Q: What does transition-state theory on ωB97M-V//PBE0-D3(BJ) give for the gas-phase reaction SbH2(NCO) → SbH + HNCO (remark: not checked against measurements; the products need a change of spin)?
A: The log10 of the high-pressure rate constant in s⁻¹ (200 °C) is -9.4, the log10 of the high-pressure rate constant in s⁻¹ (300 °C) is -5.3 and the log10 of the high-pressure rate constant in s⁻¹ (400 °C) is -2.5.

Task: estimate the ωB97M-V//PBE0-D3(BJ) result for the gas-phase reaction Hf(OMe)3(OtBu) → Hf(OH)(OMe)3 + Me2C=CH2 (remark: not checked against measurements).
Answer: reaction enthalpy at 298 K 69.8 kJ/mol, Gibbs energy of reaction at 298 K and 1 bar 9 kJ/mol, Gibbs energy of reaction at 500 K and 1 bar -36 kJ/mol and Gibbs energy of reaction at 700 K and 1 bar -80 kJ/mol

Q: What does r²SCAN + a Boltzmann size-effect model give for W (Im-3m, No. 229) ((110) single crystal, transport along [1-11], fully diffuse surface scattering (p = 0)) (remark: not checked against measurements)?
A: The square-wire resistivity at 295 K (5 nm wide) is 14.2 μΩ cm, the square-wire resistivity at 295 K (10 nm wide) is 10.0 μΩ cm and the square-wire resistivity at 295 K (20 nm wide) is 7.67 μΩ cm.

Q: What does HSE06 on r²SCAN geometries give for a Ga atom (neighbours O at 1.84, 1.85, 1.88 and 1.92 Å; nearest metal Ga at 2.94 Å; 2.39 Å from the defect) at an O vacancy (charge +2; the missing O was bonded to 1 In and 3 Ga; nearest metals In at 2.0 Å, Ga at 2.2 Å, Ga at 2.4 Å, Ga at 2.8 Å and Ga at 3.3 Å) in amorphous indium-gallium oxide (1:5 In:Ga) (remark: such values missed their lab check; a learned potential made the glass; includes a lasting rearrangement of the glass)?
A: The quadrupole coupling C_Q of ⁷¹Ga is 27.8 MHz and the field-gradient asymmetry η is 0.18.